gaseous n-Si4H10 (name: tetrasilane) was studied in ωB97X-D3(BJ), where its internuclear distance of the Si–H bond equals 1.488 angstrom and its bond distance R(Si-Si) equals 2.328 angstrom.

Within DFT (r2SCAN), a regular Si-Si bond with added 2 H near the interface of SiO2 on Si(001) (model 2) (d_int = 1.9 Å (in Si, from interface #1)) (remark: one site in one model; the defect moves or rebonds away from this site; this method missed its lab check) is found to have a bond length Si-H (q = 0) of 1.490 angstrom, a silicon–hydrogen harmonic stretching wavenumber, charge state 0 of 2170 cm^-1, an anharmonic ν(Si-H), q = 0 of 2097 cm^-1, a harmonic Si–²H stretching frequency, charge state 0 of 1561 cm^-1 and a ν_anh(Si-D), charge 0 of 1524 cm^-1.

a Si vacancy with added 2 H near the interface of Si3N4 on Si(001) (d_int = 3.8 Å (in Si, from interface #1)) was studied in DFT (r2SCAN) (remark: one site in one model; this method missed its lab check), where its bond length Si-H (q = 0) equals 1.479 angstrom, its silicon–hydrogen harmonic stretching wavenumber, charge state 0 equals 2225 cm^-1, its anharmonic ν(Si-H), q = 0 equals 2144 cm^-1, its harmonic Si–²H stretching frequency, charge state 0 equals 1601 cm^-1 and its ν_anh(Si-D), charge 0 equals 1559 cm^-1.

Within DFT (r2SCAN), P on Si's site with added H near the interface of HfO2/SiO2 on Si0.75Ge0.25(001) strained to Si (3.1 Å below interface 1 on the Si0.75Ge0.25 side, top SiO2/Si0.75Ge0.25(001) interface) (remark: one site in one model; the passivant doesn't stay bonded at the defect; this method missed its lab check) is found to have a bond length Si-H (q = 0) of 1.552 angstrom, a silicon–hydrogen harmonic stretching wavenumber, charge state 0 of 1774 cm^-1, an anharmonic ν(Si-H), q = 0 of 1678 cm^-1, a harmonic Si–²H stretching frequency, charge state 0 of 1276 cm^-1 and a ν_anh(Si-D), charge 0 of 1226 cm^-1.

a complex of hydrogen with a Si dangling bond (back-bonded to 2 Si + 1 O) in the near-interface region of HfO2 on Si(001) (in the silicon, 0.5 Å away from interface 1 with HfO2, top (001) face) was studied in DFT (r2SCAN) (remark: one site in one model; this method missed its lab check), where its bond length Si-H (q = 0) equals 1.484 angstrom, its silicon–hydrogen harmonic stretching wavenumber, charge state 0 equals 2206 cm^-1, its anharmonic ν(Si-H), q = 0 equals 2139 cm^-1, its harmonic Si–²H stretching frequency, charge state 0 equals 1587 cm^-1 and its ν_anh(Si-D), charge 0 equals 1552 cm^-1.

Within DFT (r2SCAN), a Si dangling bond (backed by three C) with added H near the interface of nitrided SiO2 on the polar faces of 4H-SiC (0.7 Å into the 4H-SiC from interface 1, the Si face, (0001), of 4H-SiC against nitrided SiO2) (remark: one site in one model; this method missed its lab check) is found to have a bond length Si-H (q = 0) of 1.481 angstrom, a silicon–hydrogen harmonic stretching wavenumber, charge state 0 of 2224 cm^-1, an anharmonic ν(Si-H), q = 0 of 2157 cm^-1, a harmonic Si–²H stretching frequency, charge state 0 of 1600 cm^-1 and a ν_anh(Si-D), charge 0 of 1565 cm^-1.

Within DFT (r2SCAN), O vacancy with 2 added H atoms near the amorphous Al2O3/amorphous SiO2 interface (0.6 Å deep in a-Al2O3, measured from interface 1) (remark: one site in one model; this method missed its lab check) is found to have a bond length Si-H (q = +2) of 1.464 angstrom, a silicon–hydrogen harmonic stretching wavenumber, charge state +2 of 2350 cm^-1, an anharmonic ν(Si-H), q = +2 of 2299 cm^-1, a harmonic Si–²H stretching frequency, charge state +2 of 1691 cm^-1 and a ν_anh(Si-D), charge +2 of 1664 cm^-1.

Within DFT (r2SCAN), an O vacancy with added H and F near the interface of amorphous SiO2 on amorphous InGaZnO4 (model 2) (5.7 Å into the amorphous SiO2 from interface 1) (remark: one site in one model; this method missed its lab check) is found to have a bond length Si-H (q = 0) of 1.454 angstrom, a silicon–hydrogen harmonic stretching wavenumber, charge state 0 of 2409 cm^-1, an anharmonic ν(Si-H), q = 0 of 2356 cm^-1, a harmonic Si–²H stretching frequency, charge state 0 of 1733 cm^-1 and a ν_anh(Si-D), charge 0 of 1706 cm^-1.

Within DFT (r2SCAN), a Si dangling bond (backed by three Si, a centre of the Pb family) with added H near the interface of SiO2 on Si0.75Ge0.25(110) strained to the silicon lattice (1.0 angstroms inside the Si0.75Ge0.25 from interface 1) (remark: one site in one model; this method missed its lab check) is found to have a bond length Si-H (q = 0) of 1.494 angstrom, a silicon–hydrogen harmonic stretching wavenumber, charge state 0 of 2153 cm^-1, an anharmonic ν(Si-H), q = 0 of 2084 cm^-1, a harmonic Si–²H stretching frequency, charge state 0 of 1549 cm^-1 and a ν_anh(Si-D), charge 0 of 1513 cm^-1.